{"formula": "Sb6STe8", "sg": "Cm", "case": "neutral tellurium on the antimony site (site 2 of 4), 30-atom cell, from the pure elements", "xc": "BEEF-vdW", "remark": "doubtful: it includes the strain energy of another functional's geometry", "formation energy [eV]": 1.02}
{"formula": "CuSnSb", "sg": "P3m1", "xc": "DFT (r2SCAN)", "density of states within about 0.2 eV of the Fermi energy [states/eV per atom]": 0.369, "mean carrier speed at the Fermi energy [10⁵ m/s]": 9.541}
{"formula": "TaPt2Se4STe", "sg": "Cm", "xc": "vdW-DF3-opt1", "remark": "doubtful: it includes the strain energy of another functional's geometry", "ΔH_mix relative to TaPt2Se5Te (Cm) and TaPt2S5Te (Cm) [meV per atom]": 2.495}
{"formula": "Hf4CuZn", "sg": "P4/mcc", "xc": "BEEF-vdW", "density of states within about 0.4 eV of the Fermi energy [states/eV per atom]": 1.119}
{"formula": "BaSr2RhO5", "sg": "Immm", "case": "(100) surface, 7.6 Å film", "xc": "hybrid DFT (HSE06)", "calculated E_gap [eV]": 1.23}
{"formula": "ZrRuGe", "sg": "Pnma", "xc": "DFT (r2SCAN)", "V/N [Å³/atom]": 16.8}
{"formula": "Sc4VRu5", "sg": "P4/mmm", "xc": "DFT (r2SCAN)", "cell length a [Å]": 3.132, "c [Å]": 15.95}
{"formula": "Ru2Al3", "sg": "I4/mmm", "case": "Cu substituting for Al (next to 6 Al and 8 Ru), 1 in 15", "xc": "SevenNet-0 (machine-learned potential)", "ΔE_sub [eV]": 2.09}